Calculated properties

- K2(HTeO3)2·H2O [#4]: a switching path (energies and Berry phases in r2SCAN) intrinsic coercive electric field Ec 82.0 MV/cm
- LiSb3O7 [#7]: a switching path (energies and Berry phases in r2SCAN+rVV10) intrinsic coercive electric field Ec 5.5 MV/cm, intrinsic coercive field relative to the depolarization field P/ε_0 3.11 %
- HF·H2O [#143]: a switching path (energies and Berry phases in r2SCAN+rVV10) intrinsic coercive electric field Ec 17.3 MV/cm
- gallium oxyhydroxide [#160]: a switching path (energies and Berry phases in r2SCAN+rVV10) intrinsic coercive electric field Ec 8.2 MV/cm
- NaTi2SbO6 [#146]: a switching path (energies and Berry phases in r2SCAN) intrinsic coercive electric field Ec 17.9 MV/cm
- niobium oxide dibromide [#5]: a switching path (energies and Berry phases in r2SCAN) intrinsic coercive electric field Ec 1.6 MV/cm
- (AsI3)(PI3) [P3]: a switching path (energies and Berry phases in r2SCAN+rVV10) intrinsic coercive electric field Ec 18.3 MV/cm
- H2O [I41md]: a switching path (energies and Berry phases in r2SCAN+rVV10) intrinsic coercive electric field Ec 60.6 MV/cm